{"compound": "TaSe2", "space_group": "R-3m", "system": "+1% biaxial strain in the (0001) plane", "method": "rVV10", "density of states within about 0.2 eV of the Fermi energy [states/eV per atom]": 0.609, "⟨v_F⟩ [10⁵ m/s]": 4.460, "E_strain [meV atom⁻¹]": 1.990, "direction-averaged in-plane stress σ_ip (positive for tension) [GPa]": 1.303}
{"compound": "Ge4Si", "space_group": "I4/mmm", "method": "HISS", "density of states within about 0.2 eV of the Fermi energy [states/eV per atom]": 0.279}
{"compound": "WRh3", "space_group": "P63/mmc", "method": "optB86b-vdW", "density of states within about 0.2 eV of the Fermi energy [states/eV per atom]": 0.760}
{"compound": "Sr₂Si₃Al", "space_group": "P6̄m2, No. 187", "method": "HSE06", "remark": "doubtful", "density of states within about 0.2 eV of the Fermi energy [states/eV per atom]": 0.399}
{"compound": "IrTa₈", "space_group": "I4/mmm, No. 139", "system": "keeping the V₈Ir lattice", "method": "PBEsol", "density of states within about 0.2 eV of the Fermi energy [states/eV per atom]": 0.486}
{"compound": "Al₃AgIrMo₃", "space_group": "P3m1, No. 156", "method": "HSE06", "remark": "doubtful: the average over energy may be far from the value at the Fermi level itself, and can even change the other way", "density of states within about 0.2 eV of the Fermi energy [states/eV per atom]": 0.337}
{"compound": "GaTa₂C MAX phase", "space_group": "P6₃/mmc, No. 194", "method": "LDA", "density of states within about 0.2 eV of the Fermi energy [states/eV per atom]": 0.378}
{"compound": "FeCa₂O₃", "space_group": "Immm, No. 71", "system": "keeping the Sr₂FeO₃ lattice", "method": "optB86b-vdW", "density of states within about 0.2 eV of the Fermi energy [states/eV per atom]": 0.468, "spin polarization near the Fermi level [%]": -77.69, "highest spin moment of any atom [μB]": 2.409}
{"compound": "PbCdCu₂S₂Se₂", "space_group": "C2, No. 5", "system": "keeping the Cu₂CdGeS₂Se₂ lattice", "method": "optB88-vdW", "density of states within about 0.2 eV of the Fermi energy [states/eV per atom]": 0.140}
{"compound": "L10 CuAu", "space_group": "P4/mmm, No. 123", "system": "uniaxially strained by -0.8% along [001]", "method": "N12", "density of states within about 0.2 eV of the Fermi energy [states/eV per atom]": 0.285}
{"compound": "ScCaS₂", "space_group": "R3̄m, No. 166", "method": "PBEsol", "density of states within about 0.2 eV of the Fermi energy [states/eV per atom]": 0.403, "⟨v_F⟩ [10⁵ m/s]": 5.345, "isotropic shear modulus μ (Hill approximation) [GPa]": 56.14, "VRH Young's modulus [GPa]": 137.6, "single-crystal elastic constant C11 [GPa]": 153.1, "single-crystal elastic constant C12 [GPa]": 39.58}
{"compound": "Ni₂ScB₂", "space_group": "C2/c, No. 15", "system": "keeping the YNi₂B₂ lattice", "method": "r2SCAN+rVV10", "density of states within about 0.2 eV of the Fermi energy [states/eV per atom]": 0.469}
{"compound": "PdGe₂", "space_group": "Pnnm, No. 58", "method": "HISS", "density of states within about 0.2 eV of the Fermi energy [states/eV per atom]": 0.267}
{"compound": "InZnGa6", "space_group": "P4/mmm", "method": "PBEsol", "density of states within about 0.2 eV of the Fermi energy [states/eV per atom]": 0.341}
{"compound": "TiHf₃CN₃", "space_group": "Pmmm, No. 47", "method": "HSE06", "density of states within about 0.2 eV of the Fermi energy [states/eV per atom]": 0.256}
{"compound": "Ti3TaNi2", "space_group": "Fmm2", "system": "on the lattice of Zr3TaNi2", "method": "HSE06", "density of states within about 0.2 eV of the Fermi energy [states/eV per atom]": 0.815}
{"compound": "Al₃IrRh₂", "space_group": "P4/mmm, No. 123", "method": "optB88-vdW", "density of states within about 0.2 eV of the Fermi energy [states/eV per atom]": 0.331}
{"compound": "Ni₃Ru", "space_group": "I4/mmm, No. 139", "method": "HSE06", "remark": "doubtful: the cells may be in different spin or electronic states, so their differences needn't come from the stated change", "density of states within about 0.2 eV of the Fermi energy [states/eV per atom]": 0.587}
{"compound": "Ag₃BaGe", "space_group": "I4mm, No. 107", "method": "HSE06", "density of states within about 0.2 eV of the Fermi energy [states/eV per atom]": 0.331, "isotropic shear modulus μ (Hill approximation) [GPa]": 19.51, "VRH Young's modulus [GPa]": 52.06, "single-crystal elastic constant C11 [GPa]": 109.0, "single-crystal elastic constant C12 [GPa]": 11.67, "single-crystal elastic constant C13 [GPa]": 37.31}
{"compound": "InCrHf₂", "space_group": "P4/mmm, No. 123", "system": "uniaxially strained by +0.8% along [100]", "method": "OFR2", "density of states within about 0.2 eV of the Fermi energy [states/eV per atom]": 0.660, "⟨v_F⟩ [10⁵ m/s]": 3.219, "E_strain [meV atom⁻¹]": 0.369, "σ (uniaxial, tension positive) [GPa]": 1.067}
{"compound": "In₂PdLaSi", "space_group": "Imm2, No. 44", "method": "WC", "density of states within about 0.2 eV of the Fermi energy [states/eV per atom]": 0.266}
{"compound": "Cu2MnSnOSe3", "space_group": "Cm", "method": "r²SCAN", "density of states within about 0.2 eV of the Fermi energy [states/eV per atom]": 0.087, "spin polarization near the Fermi level [%]": 70.44, "highest spin moment of any atom [μB]": 4.072}
{"compound": "Nb₂Ta₂CN", "space_group": "P3m1, No. 156", "system": "+2% (112̄0) biaxial strain, out-of-plane dimension fixed", "method": "r2SCAN+SOC", "density of states within about 0.2 eV of the Fermi energy [states/eV per atom]": 0.397, "E_strain [meV atom⁻¹]": 20.28, "direction-averaged in-plane stress σ_ip (positive for tension) [GPa]": 11.18}
{"compound": "La₂SbTe", "space_group": "P4/mmm, No. 123", "method": "r²SCAN", "density of states within about 0.2 eV of the Fermi energy [states/eV per atom]": 0.435, "⟨v_F⟩ [10⁵ m/s]": 6.277, "Drude plasma energy ħω_p averaged over directions [eV]": 3.738, "in-plane Drude plasma frequency [eV]": 3.716, "intraband plasma energy for polarisation parallel to the c axis [eV]": 3.781, "directionally averaged resistivity–mean free path product [10⁻¹⁶ Ω m²]": 23.36}